A surface W atom (bonded to H and 10 W, and to 2 C of the adsorbate; 0.1 Å above the adsorbate-free surface's top heavy atom; one of 2 alike) beside reacted AlEt3 (split into C2H5Al (on W) and 2 × C2H5 (on W)) on bare W(110) (coverage 0.88 per nm²) was studied in r2SCAN on r2SCAN+rVV10 geometries (remark: other products may be lower), where its ground-state Bader charge of W equals 0.20 e and its final-state partial charge on W from Bader analysis, including the charge of the core hole equals -0.37 e. An O atom (bonded to 4 In at 2.12 to 2.22 Å) in amorphous indium-zinc oxide (2:1 In:Zn) (pristine structure from quench run 1) was studied in HSE06 on r2SCAN geometries (remark: such values missed their lab check; a learned potential made the glass), where its ¹⁷O quadrupole coupling constant (C_Q) equals -2.59 MHz. Within r2SCAN+rVV10, the reaction Si-O + H2O → Si-OH + H-O of one molecule with one Si-O bond in amorphous ZrSiO4 (at one 1.67 Å bond picked as typical, with the attacked Si bonded to 4 O, and the leaving O to 1 Si and 2 Zr at angles of 126° and 129° to the bond) (remark: a learned potential made the glass) is found to have a calculated Eg(Γ) before the molecule arrives of 4.34 eV and a calculated cell bandgap at the Γ point with the molecule adjacent, prior to reaction of 4.45 eV. The reaction C5H13O2Si* + H2O → C5H14O3Si + H* at a full inhibitor layer of trimethoxy(propyl)silane (bound by Si(nPr)(OMe)3 → SiC5H13O2* + CH2O* + ½ H2; 2.0 per nm²) on bare molybdenum(110) (cell footprint 1.54 nm², gas pressure set to 10 Pa) was studied in transition-state theory on rev-vdW-DF2//r2SCAN+rVV10 (remark: r2SCAN+rVV10 missed its lab check on layers' densities and losses; a higher saddle may lie on the way; a lower path may exist; the loss may only thin the layer; with estimated vibrations), where its log10 of the site-normalized net reaction rate in s⁻¹ at 150 °C, with competing channels neglected equals -16.1, its log10 of the site-normalized net reaction rate in s⁻¹ at 250 °C, with competing channels neglected equals -12.8, its log10 of the site-normalized net reaction rate in s⁻¹ at 350 °C, with competing channels neglected equals -10.5 and its log10 of the site-normalized net reaction rate in s⁻¹ at 450 °C, with competing channels neglected equals -8.8. Within a collision-limit estimate on ωB97M(2)//PBE0-D3(BJ), the gas-phase reaction Rh(thd)(cod) → Rh(cod) + thd (cod: 1,5-cyclooctadiene, thd: 2,2,6,6-tetramethyl-3,5-heptanedionato) (remark: not checked against measurements) is found to have a log10 of the upper-bound first-order rate constant (s⁻¹) in the high-pressure limit at 200 °C of -28.2, a log10 of the upper-bound first-order rate constant (s⁻¹) in the high-pressure limit at 300 °C of -19.3 and a log10 of the upper-bound first-order rate constant (s⁻¹) in the high-pressure limit at 400 °C of -13.1. The reaction C(CH3)3* → H* + CH2C(CH3)2(g) (β-hydride elimination; the group's β H atom goes to the Si atom that bore the alkyl) at the two atoms of one dimer (Si-C(CH3)3 and Si-H) on Si(001)-(2×1) with all other surface sites capped by H (2.36 nm² slab cell) was studied in r2SCAN+rVV10, where its product-state bond length of the newly formed H–Si bond equals 1.49 Å. a pseudomorphic Os film on the bare MgO(100) surface was studied in rev-vdW-DF2 (remark: the same calculation in r2SCAN+rVV10 missed its lab check on wetting), where its ΔE per atom for adding monolayer 1 from unstrained bulk metal (< 0 for wetting) equals 4.26 eV, its differential formation energy per atom of monolayer 2 (reference: unstrained bulk metal) equals -0.99 eV, its differential formation energy per atom of monolayer 3 (reference: unstrained bulk metal) equals 1.17 eV, its difference in surface energy between the 1 ML-covered and clean substrate, film atoms referenced to the bulk metal equals 7.75 J/m2 and its energy released per atom on forming the first monolayer from free gas-phase atoms (positive if exothermic) equals 4.46 eV. an isolated slab with 6 metal-atom layers built from bulk ferroelectric Pca21 HfO2 in the (001) orientation (polar c direction, ε∥ = +1.5% (biaxial), both faces bare, their signs taken from the polarization as cut) was studied in r2SCAN+rVV10 (remark: not checked against measurements; the film left that phase as it relaxed, and what it became depends on the search), where its (E_slab − N·E_bulk)/(2A), with E_bulk at the same strain as the slab equals 1.899 J/m2, its energy above the unstrained bulk P21/c phase equals 600.7 meV per cation and its vacuum-level shift on going from the negatively to the positively polarised face equals 0.00 eV. CO2 on (010)-oriented ScSi with a mixed Sc/Si terminating layer (crystal axes chosen so that c < a < b) was studied in optB88-vdW//rev-vdW-DF2 (remark: the same calculation in rev-vdW-DF2 missed its lab check; the program warned about an electronic state), where its E_ads (negative if bound) equals -2.41 eV and its energy of formation from H2O(g), CH4(g) and H2(g) equals -0.54 eV. the gas-phase reaction Si(CH3)3(N(C(CH3)(NCH3))(CH3)) → Si(CH3)3(N(C(CH3)(N))(CH3)) + CH3 was studied in r2SCAN-D4//PBE0-D3(BJ), where its heat of reaction, ΔH, at 298 K equals 289.1 kJ/mol. The etch step (*O)3SnF + HF(g) + H2O(g) → (*O)2SnF2···*OH + H2O(g) (HF adding across the Sn-O back bond, with H2O as the proton's relay; Sn in place of the reacting Si atom) on α-cristobalite SiO2 cut along the (101) plane and hydroxylated to 4.9 Q³ Si–OH groups per nm² (periodic slab with a lateral area of 1.63 nm²) was studied in HSE06-D3(BJ)//r2SCAN+rVV10 (remark: r2SCAN+rVV10 missed its lab check on barriers; no saddle was found; the barrier from the intact adsorbed state is unknown), where its overall activation barrier including desorption (largest uphill energy difference from any state to a later one) equals 0.78 eV. the oxygen–niobium neutral-atom pair in isolation (b = 0 trajectory on the lowest electronic state found, as a function of relative translational energy) was studied in scalar-relativistic CCSD(T) (remark: not checked against measurements), where its r_min at 1000 eV equals 0.4349 Å.